r2SCAN meta-GGA predicts that M-NdO$_{4}$Ta has a distance to the next valence band of 0.16 eV.
r2SCAN meta-GGA predicts that Ni5B3 (I4/mcm) has a unscreened plasma energy of free electrons of 3.61 eV, a least unscreened plasma energy over polarisations of 2.82 eV, a lowest plasmon of 10.67 eV, a plasmonic quality −ε1/ε2 at 633 nm of 0.58, a sunlight absorbed by an opaque piece of 36 % and a daylight through a 10 nm film of 28 %.